* θ-tantalum nitride, silicon substitutional on nitrogen: DFT-PBEsol (remark: not checked against measurements) lowest principal value of the force dipole tensor (positive when it dilates the crystal) 25.7 eV, second-largest principal component of the elastic dipole tensor (positive if the defect expands the lattice) 25.7 eV, largest principal value of the elastic dipole tensor (positive for lattice expansion) 28.4 eV
* HfO2 (Pca21), Y on Hf's site, in its lowest form at each charge: DD-r2SCAN (remark: not checked against measurements) lowest principal value of the force dipole tensor at defect charge q = -1, Fermi level at the top of the valence band (positive when it dilates the crystal) 7.7 eV, elastic dipole P_mid (intermediate eigenvalue, positive for outward expansion of the crystal), charge -1, E_F = VBM 10.8 eV, elastic dipole tensor, max. principal value (q = -1, E_F at VBM, > 0 for expansion) 14.2 eV
* wurtzite ZnO (P63mc), vacancy of Zn next to interstitial H, in its lowest form at each charge: HSEsol (remark: not checked against measurements) lowest principal value of the force dipole tensor at defect charge q = +1, Fermi level at the top of the valence band (positive when it dilates the crystal) 1.9 eV, elastic dipole P_mid (intermediate eigenvalue, positive for outward expansion of the crystal), charge +1, E_F = VBM 5.1 eV, elastic dipole tensor, max. principal value (q = +1, E_F at VBM, > 0 for expansion) 5.6 eV
* rutile tin dioxide, hydrogen interstitial, most stable geometry for each charge state: DFT (r2SCAN) (remark: not checked against measurements) lowest principal value of the force dipole tensor at defect charge q = +1, Fermi level at the top of the valence band (positive when it dilates the crystal) -2.8 eV, elastic dipole P_mid (intermediate eigenvalue, positive for outward expansion of the crystal), charge +1, E_F = VBM 2.9 eV, elastic dipole tensor, max. principal value (q = +1, E_F at VBM, > 0 for expansion) 7.8 eV
* rhombohedral perovskite lanthanum aluminate, oxygen divacancy, most stable geometry for each charge state: DFT (r2SCAN) (remark: rough, as the host's stress is far from linear; the supercell may bias an open shell's anisotropy; not checked against measurements) lowest principal value of the force dipole tensor at defect charge q = +1, Fermi level at the top of the valence band (positive when it dilates the crystal) -3.5 eV, elastic dipole P_mid (intermediate eigenvalue, positive for outward expansion of the crystal), charge +1, E_F = VBM -1.0 eV, elastic dipole tensor, max. principal value (q = +1, E_F at VBM, > 0 for expansion) 0.0 eV
* diamond cubic silicon (Fd-3m), defect pair of substitutional gallium and substitutional boron, most stable geometry for each charge state: hybrid DFT (HSE06) lowest principal value of the force dipole tensor at defect charge q = -1, Fermi level at the top of the valence band (positive when it dilates the crystal) -11.2 eV, elastic dipole P_mid (intermediate eigenvalue, positive for outward expansion of the crystal), charge -1, E_F = VBM -6.1 eV, elastic dipole tensor, max. principal value (q = -1, E_F at VBM, > 0 for expansion) -6.1 eV
* α-quartz GeO2 (P3121), Hf on Ge's site, in its lowest form at each charge: HSEsol (remark: the supercell may bias an open shell's anisotropy; not checked against measurements) lowest principal value of the force dipole tensor at defect charge q = +1, Fermi level at the top of the valence band (positive when it dilates the crystal) 0.1 eV, elastic dipole P_mid (intermediate eigenvalue, positive for outward expansion of the crystal), charge +1, E_F = VBM 1.8 eV, elastic dipole tensor, max. principal value (q = +1, E_F at VBM, > 0 for expansion) 7.3 eV
* monoclinic gallium oxide, manganese interstitial, in the lowest-energy configuration along its migration path: DFT (r2SCAN) (remark: a rival form or path lies close; the supercell may bias an open shell's anisotropy; not checked against measurements) lowest principal value of the force dipole tensor at defect charge q = +3, Fermi level at the top of the valence band (positive when it dilates the crystal) 15.1 eV, elastic dipole P_mid (intermediate eigenvalue, positive for outward expansion of the crystal), charge +3, E_F = VBM 18.0 eV, elastic dipole tensor, max. principal value (q = +3, E_F at VBM, > 0 for expansion) 22.4 eV
* alpha-alumina, defect pair of a fluorine substitutional on oxygen and a fluorine substitutional on oxygen, most stable geometry for each charge state: hybrid DFT (HSE06) (remark: not checked against measurements) lowest principal value of the force dipole tensor at defect charge q = -2, Fermi level at the top of the valence band (positive when it dilates the crystal) 7.1 eV, elastic dipole P_mid (intermediate eigenvalue, positive for outward expansion of the crystal), charge -2, E_F = VBM 26.1 eV, elastic dipole tensor, max. principal value (q = -2, E_F at VBM, > 0 for expansion) 40.6 eV
* α-quartz silica (P3_221), defect pair of the copper interstitial and a boron substitutional on silicon, most stable geometry for each charge state: DFT (r2SCAN) (remark: not checked against measurements) algebraically smallest eigenvalue of P_ij, the elastic dipole tensor, in the 0 charge state (positive if the crystal expands) -3.0 eV, second-largest principal component of the elastic dipole tensor for charge state 0 (positive if the defect expands the lattice) -2.2 eV, elastic dipole tensor, max. principal value (q = 0, > 0 for expansion) 2.0 eV
* w-aluminum nitride, defect pair of a nitrogen-site vacancy and an oxygen substitutional on nitrogen, in the lowest-energy configuration along its migration path: DFT (r2SCAN) (remark: the pair may not be bound; a rival form or path lies close; a doubtful electronic state; not checked against measurements) lowest principal value of the force dipole tensor at defect charge q = +2, Fermi level at the top of the valence band (positive when it dilates the crystal) -7.4 eV, elastic dipole P_mid (intermediate eigenvalue, positive for outward expansion of the crystal), charge +2, E_F = VBM -7.1 eV, elastic dipole tensor, max. principal value (q = +2, E_F at VBM, > 0 for expansion) 9.9 eV
* monoclinic zirconia, lead substitutional on zirconium, most stable geometry for each charge state: hybrid DFT (HSE06) (remark: not checked against measurements) algebraically smallest eigenvalue of P_ij, the elastic dipole tensor, in the 0 charge state (positive if the crystal expands) 3.7 eV, second-largest principal component of the elastic dipole tensor for charge state 0 (positive if the defect expands the lattice) 5.2 eV, elastic dipole tensor, max. principal value (q = 0, > 0 for expansion) 6.8 eV
* wurtzite GaN (P63mc), interstitial Fe, in its lowest form at each charge: hybrid DFT (HSE06) (remark: not checked against measurements) lowest principal value of the force dipole tensor at defect charge q = +1, Fermi level at the top of the valence band (positive when it dilates the crystal) 10.5 eV, elastic dipole P_mid (intermediate eigenvalue, positive for outward expansion of the crystal), charge +1, E_F = VBM 16.2 eV, elastic dipole tensor, max. principal value (q = +1, E_F at VBM, > 0 for expansion) 16.2 eV
* bixbyite In2O3 (Ia-3), interstitial Br, in the lowest form on its migration path: hybrid DFT (HSE06) (remark: a rival form or path lies close; not checked against measurements) lowest principal value of the force dipole tensor at defect charge q = +1, Fermi level at the top of the valence band (positive when it dilates the crystal) 18.4 eV, elastic dipole P_mid (intermediate eigenvalue, positive for outward expansion of the crystal), charge +1, E_F = VBM 25.1 eV, elastic dipole tensor, max. principal value (q = +1, E_F at VBM, > 0 for expansion) 35.2 eV
* beta-silicon carbide, defect pair of a carbon-site vacancy and an oxygen substitutional on carbon, in the lowest-energy configuration along its migration path: DFT (r2SCAN) (remark: a rival form or path lies close; not checked against measurements) lowest principal value of the force dipole tensor at defect charge q = +2, Fermi level at the top of the valence band (positive when it dilates the crystal) -20.5 eV, elastic dipole P_mid (intermediate eigenvalue, positive for outward expansion of the crystal), charge +2, E_F = VBM -6.8 eV, elastic dipole tensor, max. principal value (q = +2, E_F at VBM, > 0 for expansion) 20.8 eV
* cubic titanium carbide, defect pair of a carbon-site vacancy and a nitrogen substitutional on carbon, in the lowest-energy configuration along its migration path: DFT-PBEsol (remark: a rival form or path lies close; not checked against measurements) lowest principal value of the force dipole tensor (positive when it dilates the crystal) -1.2 eV, second-largest principal component of the elastic dipole tensor (positive if the defect expands the lattice) -0.9 eV, largest principal value of the elastic dipole tensor (positive for lattice expansion) -0.9 eV
* carbon (C) (Fd-3m), defect pair of the hydrogen interstitial and a single vacancy, most stable geometry for each charge state: HSEsol lowest principal value of the force dipole tensor at defect charge q = +1, Fermi level at the top of the valence band (positive when it dilates the crystal) 0.2 eV, elastic dipole P_mid (intermediate eigenvalue, positive for outward expansion of the crystal), charge +1, E_F = VBM 0.2 eV, elastic dipole tensor, max. principal value (q = +1, E_F at VBM, > 0 for expansion) 17.9 eV
* α-germanium, tantalum interstitial, in the lowest-energy configuration along its migration path: hybrid DFT (HSE06) (remark: the same calculation in r2SCAN missed its lab check) lowest principal value of the force dipole tensor at defect charge q = +1, Fermi level at the top of the valence band (positive when it dilates the crystal) 5.4 eV, elastic dipole P_mid (intermediate eigenvalue, positive for outward expansion of the crystal), charge +1, E_F = VBM 6.9 eV, elastic dipole tensor, max. principal value (q = +1, E_F at VBM, > 0 for expansion) 6.9 eV
* cubic gallium phosphide, defect pair of the hydrogen interstitial and a gallium-site vacancy, most stable geometry for each charge state: hybrid DFT (HSE06) (remark: not checked against measurements) lowest principal value of the force dipole tensor at defect charge q = -1, Fermi level at the top of the valence band (positive when it dilates the crystal) -5.3 eV, elastic dipole P_mid (intermediate eigenvalue, positive for outward expansion of the crystal), charge -1, E_F = VBM -1.8 eV, elastic dipole tensor, max. principal value (q = -1, E_F at VBM, > 0 for expansion) -0.2 eV
* hcp ruthenium (P6_3/mmc), substitutional aluminum: RPBE (remark: the same calculation in PBEsol missed its lab check) lowest principal value of the force dipole tensor (positive when it dilates the crystal) 0.4 eV, second-largest principal component of the elastic dipole tensor (positive if the defect expands the lattice) 0.4 eV, largest principal value of the elastic dipole tensor (positive for lattice expansion) 3.5 eV
* wurtzite BeO (P63mc), F on O's site next to interstitial H, in its lowest form at each charge: DD-r2SCAN (remark: not checked against measurements) algebraically smallest eigenvalue of P_ij, the elastic dipole tensor, in the 0 charge state (positive if the crystal expands) 7.3 eV, second-largest principal component of the elastic dipole tensor for charge state 0 (positive if the defect expands the lattice) 9.8 eV, elastic dipole tensor, max. principal value (q = 0, > 0 for expansion) 17.7 eV
* cubic boron nitride, manganese substitutional on boron, most stable geometry for each charge state: DD-r2SCAN (remark: the spin is unsure; not checked against measurements) algebraically smallest eigenvalue of P_ij, the elastic dipole tensor, in the 0 charge state (positive if the crystal expands) 19.9 eV, second-largest principal component of the elastic dipole tensor for charge state 0 (positive if the defect expands the lattice) 29.8 eV, elastic dipole tensor, max. principal value (q = 0, > 0 for expansion) 29.8 eV
* InGaZnO4 (P2/m), Li on Zn's site next to Li on Zn's site, with its cations ordered, in its lowest form at each charge: hybrid DFT (HSE06) (remark: the pair may not be bound; not checked against measurements) lowest principal value of the force dipole tensor at defect charge q = -2, Fermi level at the top of the valence band (positive when it dilates the crystal) -10.9 eV, elastic dipole P_mid (intermediate eigenvalue, positive for outward expansion of the crystal), charge -2, E_F = VBM -2.5 eV, elastic dipole tensor, max. principal value (q = -2, E_F at VBM, > 0 for expansion) -0.3 eV
* zinc-blende Si0.5Ge0.5, silicon-site vacancy, ordered alloy, lowest-energy configuration for each charge state: DFT (r2SCAN) (remark: not checked against measurements) lowest principal value of the force dipole tensor at defect charge q = +1, Fermi level at the top of the valence band (positive when it dilates the crystal) -6.6 eV, elastic dipole P_mid (intermediate eigenvalue, positive for outward expansion of the crystal), charge +1, E_F = VBM -5.9 eV, elastic dipole tensor, max. principal value (q = +1, E_F at VBM, > 0 for expansion) 0.2 eV